DFT results

w-AlN, P-for-Al substitution (P_Al), direction-averaged, q = +2, n_def = 1e20 cm⁻³, carrier-phonon scattering not included / r²SCAN + T-matrix and Boltzmann transport (remark: this method missed its lab check on dopants that give free carriers; the defect's scattering is probably a little low) / lattice thermal conductivity at room temperature with defect scattering from force-constant changes only: 260 W m-1 K-1
α-cristobalite SiO2(101) slab bearing 4.9 single silanols (≡Si-OH) per square nanometer of surface, band of the Mo-O stretch of O bonded to Mo and Si (mixed with the Si-O stretch of O bonded to Mo and Si; one mode per cell) at the reacting site before the step O-MoCl4* + H2O → O-MoCl3(OH)* + HCl (earlier: MoCl5 binds at O-H and loses Cl as HCl), A_cell = 1.6 nm² / r²SCAN+rVV10 / average length of the stretching bonds: 1.791 Å / Cartesian force constant of the bonded pair projected onto the bond axis: 28.7 eV/Å² / portion of the band attributable to the stated motion: 40 %
rock-salt TaC (space group Fm-3m), O-vacancy pair (O_C–V_C), in the lowest-energy configuration along its migration path / GGA-PBEsol (remark: not checked against measurements) / relaxation volume: -0.8 Å3
amorphous In-Ga-Zn oxide (In:Ga:Zn = 1:3:2), O atom (bonded to 1 In, 1 Ga and 1 Zn; 3.25 Å from the defect) at interstitial H (charge +1; as a hydroxyl; nearest metals Ga at 2.5 Å, Zn at 2.7 Å, In at 2.8 Å, Ga at 3.4 Å and Ga at 3.4 Å) / r²SCAN (remark: not checked against measurements; a learned potential made the glass; without the cell's charged background, about 0.2 eV higher per unit of positive charge; with the core hole its sign may differ) / initial-state O 1s binding energy relative to the average for oxygen in the defect-free film: 0.26 eV / defect-induced initial-state shift in the O 1s binding energy of the same atom: 0.01 eV
gas-phase reaction ScCp3 → ScCp2 + Cp / a collision-limit estimate on ωB97M(2)//PBE0-D3(BJ) with Lindemann falloff (remark: not checked against measurements) / decadic logarithm of the maximum rate coefficient in s⁻¹ at 300 °C in 100 Pa of N2: -7.1
clean W(110) surface, Mo atom (in MoO2; bonded to 2 O, and to 3 W of the surface) of the adsorbed product of the step MoO2Cl* → MoO2* + Cl* (earlier: MoO2Cl2 dissociates at its bond to Cl), adsorption density 0.88 nm⁻² / r²SCAN on r²SCAN+rVV10 geometries (remark: the product may have lower forms) / ground-state partial charge on Mo from Bader analysis: 0.42 e / Bader charge on Mo in the core-hole state, including the charge of the hole: 0.11 e / number of electrons gained by the adsorbate on core-hole formation from Bader analysis, which overestimates the charge transfer: 1.26
MoOCl4 adsorbate on TiN(111) with a mixed O/O-H termination (2:1) that completely fills the next-layer N sites, intact molecule, surface coverage 1.08 nm^-2 / r²SCAN+rVV10 (remark: not checked against measurements; an idealized termination; a bond of the surface opens) / adsorption energy (negative if bound): -2.18 eV
Si2 adsorbed on Ru(0001) / rev-vdW-DF2 (remark: this method missed its lab check; an adsorbate's atoms are at most weakly bonded to each other) / formation energy w.r.t. SiH4(g) + H2(g): -2.35 eV
amorphous In-Ga-Zn oxide (In:Ga:Zn = 3:2:1), O atom (bonded to 2 In, 1 Ga and 1 Zn at 1.99 to 2.26 Å), defect-free, quenched sample 1 / LAK on r²SCAN geometries (remark: such values missed their lab check; a learned potential made the glass) / nuclear quadrupole coupling constant C_Q of ¹⁷O: 2.00 MHz
isolated neutral F–Mg atom pair, lowest electronic state found, relative to the separated-atom limit / scalar-relativistic LDA (remark: not checked against measurements) / energy relative to the separated atoms at R = 0.1 Å: 8207.0 eV / energy relative to the separated atoms at R = 0.15 Å: 4252.6 eV / energy relative to the separated atoms at R = 0.2 Å: 2570.0 eV / energy relative to the separated atoms at R = 0.25 Å: 1669.4 eV / energy relative to the separated atoms at R = 0.3 Å: 1117.7 eV / energy relative to the separated atoms at R = 0.35 Å: 765.2 eV
Zr5NiSb3 (space group P63/mcm), r2SCAN-optimized geometry / r²SCAN with spin–orbit coupling + Boltzmann transport with a constant relaxation time (remark: the same calculation in r2SCAN missed its lab check on Hall coefficients for a constant mean free path; the mean Hall coefficient's sign depends on the scattering that is assumed; so anisotropic that a polycrystal's value can lie far from the mean) / ordinary low-field Hall coefficient RH for B ∥ a at 295 K (negative for electrons): -0.230 ×10⁻¹⁰ m³/C / ordinary Hall coefficient R0 in the low-field limit (T = 295 K, H ∥ c, negative for electrons): -5.89 ×10⁻¹⁰ m³/C / orientationally averaged weak-field ordinary Hall coefficient at 295 K: -2.12 ×10⁻¹⁰ m³/C
B1 MgO, B-Ti pair (B_Mg–Ti_Mg), charge +2, C1 but nearly Cs symmetry, atom: the defect's B, with 3 O and 3 Mg as neighbours / r²SCAN / Einstein frequency along the stiffest axis (all other atoms fixed): 1015 cm⁻¹ / second-highest vibrational wavenumber from the single-atom partial Hessian (all other atoms frozen): 1005 cm⁻¹ / lowest principal Einstein frequency of the atom with the rest of the lattice held fixed: 656 cm⁻¹
an extra Ga atom in amorphous SiBCN with 8% H, charge 0, mean over cells' lowest sites / r²SCAN (remark: not checked against measurements; the glass is a bond-switching model; the guest binds to a flaw of the glass in some cells; the glass settled further in some cells) / solution energy relative to bulk Ga: 0.28 eV / solution energy relative to an isolated Ga atom: -2.56 eV
amorphous InGaZnO4 surface bearing 6.9 OH groups per nm², reaction O-H* + O-SiMe2(NMe2)* → (O)2SiMe2* + HNMe2 (later ligand exchange; following O-H* + SiMe2(NMe2)2 → O-SiMe2(NMe2)* + HNMe2; the grafted Si is bonded to one O of the surface), lateral cell area of 1.16 nm² / r²SCAN+rVV10 (remark: one patch of a glass that a learned potential made; the saddle covers only part of the step) / qB(reacting O, TS): -1.35 e / qB(reacting H, TS): 0.44 e / qB(reacting Si, TS): 3.04 e / qB(reacting N, TS): -1.22 e
wurtzite-phase Al0.67Sc0.33N (0001) layer between two grounded Zr-terminated ZrN (111) contacts, 8 cation layers, ordered alloy whose minority cations form zigzag chains, rocksalt ZrN pseudomorphic to the film, single ferroelectric domain, abrupt junctions / r²SCAN+rVV10 (remark: this method missed its lab check; includes any change in the interface's bonding) / ΔΦB for electrons (P away from electrode − P toward electrode): 0.44 eV / electron barrier change ΔΦn upon switching, scaled to the thick-film limit (polarization away from the electrode minus toward it): 0.45 eV / effective screening length λ_eff: 0.019 Å
clean Rh(111) surface, surface Rh atom (bonded to H and 9 Rh, and to C and Co of the adsorbate; 0.1 Å above the adsorbate-free surface's top heavy atom) beside reacted dicobalt hexacarbonyl tert-butylacetylene (split into C10H10Co2O4 (on Rh) and 2 × CO (on Rh)), adsorption density 1.01 nm⁻² / PBEsol ΔSCF on r²SCAN+rVV10 geometries (remark: its lab check passed, but had no case like this; other products may be lower) / Rh 3d5/2 binding energy (referenced to the Fermi level, calibrated to one measured line): 307.05 eV / rhodium 3d5/2 core-electron binding energy shift (ΔCEBE) from the same level in the substrate: -0.17 eV
wurtzite-phase Al0.67Sc0.33N(0001) layer between two molybdenum (110) contacts held at the same potential, 8 cation planes thick, ordered alloy with zigzag chains of the rarer cation, bcc Mo strained to fit the film, abrupt single-domain model, with 1 N added for each outermost cation at its top interface, polarized away from the top interface, at the interface that the polarization points toward / r²SCAN+rVV10 (remark: not checked against measurements; an electrode reconstructed) / N(film)–Mo(electrode) contacts per unit interface area: 1.2 per nm² / closest N(film)···Mo(electrode) contact: 2.62 Å / avg. contact length, film N to electrode Mo: 2.62 Å / Al(film)–Mo(electrode) contacts per unit interface area: 16.9 per nm² / closest Al(film)···Mo(electrode) contact: 2.76 Å / avg. contact length, film Al to electrode Mo: 2.95 Å
the aqueous oxidation of the Si-Si bond of Si(OH)2F-SiH3 (a cluster model of silicon) by H2O2, 3 further explicit waters, etchant at 1 mol/L, multistep oxidation / B3LYP-D4/C-PCM (remark: this method missed its lab check) / Gibbs energy change at 25 °C on going from the structure at the foot of the ωB97M-V barrier to the one at its top: 66.9 kJ/mol
otherwise H-covered Si(001) with a (2×1) reconstruction, reaction GeH2(g) → GeH2* (addition to dangling bonds; the Ge atom bridges the two sites) at the two atoms of one dimer (bare Si and bare Si), lateral cell area of 2.36 nm² / r²SCAN+rVV10 / zero-point vibrational contribution to the energy of reaction, with the separated reactants as the zero of energy and the product as the final state: 0.14 eV
Σ9 (771)/(-5-57) asymmetrical [1-10] tilt grain boundary in fcc copper / r²SCAN + Landauer transport (remark: this method missed its lab check; a lower structure may exist; may depend on the cell's size) / ASR (area-specific resistance): 0.210 fΩ m² / average electron reflection coefficient, incident from the (771) grain: 21.2 % / average electron reflection coefficient, incident from the (-5-57) grain: 17.4 % / Landauer conductance divided by cross-sectional area: 0.9215 ×10¹⁵ S/m²
clean Mo(110) surface, Mo(CO)6 adsorbed on a full inhibitor layer of hexanethiol (bound by HexSH → C6H13* + S* + ½ H2; 2.6 per nm²), slab cell with a surface area of 1.54 nm² / transition-state theory on optB88-vdW//r²SCAN+rVV10 (remark: not checked against measurements; with estimated vibrations) / Arrhenius activation energy for molecular desorption (250 °C): 0.71 eV / log10 of the rate coefficient for molecular desorption in s⁻¹ at 150 °C: 7.9 / log10 of the rate coefficient for molecular desorption in s⁻¹ at 250 °C: 9.5 / log10 of the rate coefficient for molecular desorption in s⁻¹ at 350 °C: 10.6
Si2ON2 (space group Cmc21), C on N's site / r²SCAN / N_unpaired (q = +1): 0.0 / N_unpaired (q = 0): 1 / N_unpaired (q = -1): 0.0 / C site-projected magnetic moment inside the PAW augmentation sphere, defect charge 0: 0.40 μ_B
electron-impact ion-pair formation from gas-phase BOCl2 giving BCl2⁺ and O⁻ / PBE0-D3(BJ)//ωB97X-D3(BJ) (remark: not checked against measurements) / thermochemical reaction threshold ΔE(0 K): 11.85 eV
the gas-phase ion-pair formation e⁻ + SnMeCl3 → SnCl3⁻ + CH3⁺ + e⁻ / CCSD(T)//ωB97X-D3(BJ) (remark: not checked against measurements) / thermochemical reaction threshold ΔE(0 K): 8.64 eV